Simulation summary

* CH3C(N)(O)N(a) → CH3C(O)N(a) + N(a) on the Cu(111) facet: rev-vdW-DF2 (remark: this method missed its lab check) intrinsic activation energy of the surface step, from the adsorbed reactant 0.17 eV
* the gas-phase reaction TiEt4 → TiEt3 + Et: PBE0-D3(BJ) bond strength as the dissociation enthalpy at T = 298 K 240.2 kJ mol⁻¹, entropy of reaction at 298 K and 1 bar 182 J/(mol K)
* a free-standing (0001) film of 8 cation layers cut from α (corundum, R-3c) Al2O3, indexed on a 4.8 × 4.8 × 13.0 Å cell, with 1 H2O taken up on each face per 20 Å² cell: LDA on r²SCAN+rVV10 geometries (remark: not checked against measurements; sensitive to the arrangement of H) unsigned vacuum potential jump ΔV_vac between opposite faces 0.01 eV
* Ni(CH2CHCH)/NiAl(110) adsorption system (Al/Ni-terminated, 12.8 Al/nm² preadsorbed), periodic surface cell of 0.94 square nanometres: r²SCAN+rVV10//rev-vdW-DF2 (remark: the same calculation in rev-vdW-DF2 missed its lab check on clean surfaces) formation energy w.r.t. Ni(s) + CH4(g) + H2(g) 2.66 eV, ΔE_ads relative to the clean surface (positive = weaker adsorption) -1.55 eV
* Si on a Sc site at the Σ3 (112)[1-10] symmetric tilt grain boundary of L1_2-ordered Al3Sc, areal solute density 1/1.64 nm⁻²: RPBE (remark: not checked against measurements) segregation energy at the most stable site, relative to a substitutional site in bulk Al3Sc (negative = favorable segregation) -1.80 eV
* wurtzite AlN with Yb replacing Al at the 180° domain wall on (10-10), zigzag-type IDB*, defect charge state 0, defect coverage of one per 185 Å² of wall: r²SCAN+rVV10 minimum bond length at Yb in the minimum-energy configuration at the domain wall 2.12 Å, Bader charge on Yb at the lowest-energy domain-wall site 1.92 e, shortest Yb bond length in the preferred domain 2.12 Å, AIM charge of Yb (Bader partitioning) in the domain of lowest energy 1.91 e
* 4H-SiC in No. 186, complex formed by interstitial hydrogen and interstitial nitrogen (H_i–N_i), 4H polytype, charge +1, spin 1/2, about Cs symmetry, nucleus: Si with 1 N at 1.77 Å and 3 C at 1.82 to 1.88 Å, 1.77 Å from the atom with the most spin: HSE06 hybrid DFT (remark: the isotropic part lacks core polarization) ²⁹Si principal hyperfine coupling constant (smallest in magnitude) 13.3 MHz, ²⁹Si A-tensor principal component of second-largest magnitude 14.0 MHz, ²⁹Si principal hyperfine coupling constant of largest magnitude 14.3 MHz
* Si adatom on Ni/Si-terminated fluorite NiSi2(110), unreconstructed surface: RPBE (remark: the same calculation in r2SCAN missed its lab check on pure metals' adatoms; this ideal face wouldn't be stable in equilibrium) diffusion barrier E_m along [-110] 0.70 eV, hopping barrier along [-110] measured from the deepest metastable state on the hop path 0.05 eV, E_m (⊥ [-110]) 0.82 eV
* a Zn vacancy with added H near the interface of amorphous Al2O3 on amorphous InGaZn4O7, 2.4 Å into the amorphous InGaZn4O7 from interface 1: r2SCAN meta-GGA (remark: one site in one model; a metastable level in HSE06; the glass itself may hold the carrier; the same calculation in HSE06 missed its lab check) trap energy E_T − E_V for the 0/-1 transition, with respect to the a-InGaZn4O7 valence band 0.10 eV
* perovskite SrTiO3 with 3 Ba for Sr in 4 formula units, lowest arrangement found, (111) film at 0% biaxial strain, space group Pm: DFT (PBEsol) (remark: not checked against measurements; for one orientation of the dopants) lowest optical phonon frequency at q = 0 (20-atom cell, no non-analytic correction) 93 cm^-1, highest Γ-point optical phonon frequency (20-atom cell, without LO-TO splitting) 782 cm^-1
* (101) surface of α-cristobalite SiO2 with 4.9 fluorine atoms per square nanometer, etch step (*O)3SiF + CH3F(g) → (*O)2SiF2 + *OCH3 (CH3F breaking the Si-O back bond), lateral cell size: 1.63 nm²: HSE06-D3(BJ)//r²SCAN+rVV10 with a ωB97M-V cluster correction (remark: r2SCAN+rVV10 missed its lab check on barriers) energy barrier from the adsorbed reactants to the transition state 2.85 eV, transition-state energy relative to the separated reactants 2.60 eV, reverse barrier height 2.38 eV, overall activation barrier ΔE‡ (largest uphill difference between any state and a subsequent one) 2.85 eV
* amorphous InGaZnO_x (In/Ga/Zn molar ratio 4/2/3), O atom (bonded to 1 In, 1 Ga and 2 Zn; 3.78 Å from the defect) at an O vacancy holding two H (charge +2; as one H on metal and a hydroxyl; the missing O was bonded to 3 In and 1 Zn; nearest metals In at 2.0 Å, Zn at 2.1 Å, In at 2.3 Å, In at 2.7 Å and Ga at 3.1 Å): r2SCAN meta-GGA (remark: such values missed their lab check; a learned potential made the glass) ¹⁷O C_Q 1.67 MHz, EFG asymmetry parameter η 0.67
* freestanding (110)-oriented monoclinic HfO2 (P21/c) thin film with a thickness of 8 cation layers, peroxide-type oxygen adsorption on both sides, 3 O per side per 38 Å² cell: r²SCAN+rVV10 (remark: not checked against measurements) distance between cation planes 1 and 2, counting inward from the surface (average of top and bottom faces) 1.364 Å, distance between cation planes 2 and 3, counting inward from the surface (average of top and bottom faces) 2.167 Å, distance between cation planes 3 and 4, counting inward from the surface (average of top and bottom faces) 1.490 Å, distance between cation planes 4 and 5, counting inward from the surface (average of top and bottom faces) 2.115 Å
* Si(100)-(2×1), with one I on each dimer atom, etch step (*Si)2(*SiI)SiI + I2(g) → (*Si)(*SiI)SiI2 + *SiI (I2 breaking the Si-Si back bond), 1.18 nm² cell: HSE06-D3(BJ)//r²SCAN+rVV10 with a ωB97M-V cluster correction (remark: r2SCAN+rVV10 missed its lab check on barriers; a higher saddle may lie on the way; a lower path may exist; includes the strain of a crowded layer) reverse barrier height (from an intermediate state) 0.72 eV
* bare Mo(110) surface, reaction Hf(NO3)4 → HfN4O12* (scission of its N-O bond), 10 Pa gas pressure, 1.12 nm² cell: transition-state theory on r²SCAN+rVV10 (remark: this method missed its lab check on sticking probabilities; a lower, reacted state exists; an upper limit; no saddle was found) log10 of the reaction probability per surface collision at 250 °C 0.0
* Zr-substituted anatase TiO2 (1 Zr on Ti sites per 8 formula units), (101)-oriented film under +2% biaxial strain, space group P1: r²SCAN+rVV10 (remark: not checked against measurements) O contribution to the valence band maximum 0.97, CBM Ti fraction 0.97
* SiCl(OH)2 + Cl⁺ + 2e⁻ channel in the electron ionization of gas-phase SiCl2(OH)2: B2GP-PLYP-D3(BJ)//ωB97X-D3(BJ) (remark: not checked against measurements) minimum energy thermochemically required for the reaction at 0 K 17.73 eV
* interstitial Y atom in amorphous hydrogenated silicon nitride, a-SiN:H, containing 20 at.% H, averaged over cells with only the lowest-energy site of each counted: DD-PBE0 on r²SCAN geometries (remark: not checked against measurements; the glass is a bond-switching model; the guest binds to a flaw of the glass in some cells) (+/0) level relative to the valence band maximum 4.59 eV
* a regular Zn-O bond near the interface of amorphous HfO2 on amorphous In3GaZn2O8, 0.9 Å into the amorphous HfO2 from interface 1, total charge 0, reaction: Zn-O + H2 → Zn-H + H-O: r2SCAN meta-GGA (remark: one path at one site in one model; the bonds that change differ from those named; only H's modes are counted; not checked against measurements) change in forward barrier height due to zero-point energy, for hydrogen -0.103 eV, ZPE correction to the forward barrier (D) -0.073 eV, zero-point contribution to the barrier of the back reaction with hydrogen -0.171 eV, zero-point energy correction to the reverse barrier for deuterium -0.121 eV, zero-point vibrational energy (ZPVE) correction to the energy of reaction, with H 0.068 eV, difference in zero-point energy between products and reactants, with deuterium 0.048 eV
* gas-phase dissociation Mo(NtBu)F2 → Mo(NtBu)F + F: B2GP-PLYP-D3(BJ)//ωB97X-D3(BJ) (remark: not checked against measurements) BDE at 0 K 5.32 eV
* indium gallium zinc oxide (InGaZnO4) in No. 10, rhodium substitutional on gallium (RhGa), ordered cation arrangement, net magnetization 2 μB (q = 0), 1 μB (q = -1): HISS (remark: such values missed their lab check) spectral width of the emission at T = 0 K (h⁺ capture, initial q = -1) 0.46 eV
* two-atom system of uncharged V and Zr in free space, lowest-lying state found, central collision (b = 0), energy in the centre-of-mass frame: scalar-relativistic MP2 (remark: not checked against measurements; far from CCSD(T), as second order isn't enough) distance of closest approach at 10 eV 1.365 Å, distance of closest approach at 30 eV 1.224 Å
* gaseous MoCl(NCMe), name: (acetonitrile)chloromolybdenum: PBE0-D3(BJ)//ωB97X-D3(BJ) (remark: not checked against measurements) VDE (anion) 1.70 eV
* hafnon (HfSiO4), arsenic diffusing interstitially, path: the lowest for long-range travel along one line, charge -1: r2SCAN meta-GGA (remark: a rival form or path lies close; not checked against measurements) diffusion barrier at -1.5% volume change under isotropic (hydrostatic) strain 0.741 eV, diffusion barrier at +1.5% volume change under isotropic (hydrostatic) strain 0.745 eV, hopping barrier for (001) biaxial strain of +2% 0.515 eV, lowest migration barrier over all orientations with uniaxial stress along [100] giving -1% strain 0.865 eV, lowest migration barrier over all orientations with uniaxial stress along [100] giving +1% strain 0.750 eV